Relaxed structures from a DFT study of the etch step *Ti + *Cl → TiCl(g) (the Ti is an adatom, and takes Cl from the terrace) on Ti(0001) with 0.8 Cl per nm² on its terrace

They can include metastable forms and reference structures, such as a clean host or a free molecule. Learned potentials proposed many of the starting structures, and made any amorphous part.

A molecule (1 Cl and 1 Ti atoms, net moment 3 μB), relaxed in r2SCAN+rVV10:
2
pbc="F F F"
Ti 0.975 0.54 -0.137
Cl -0.975 -0.54 0.137
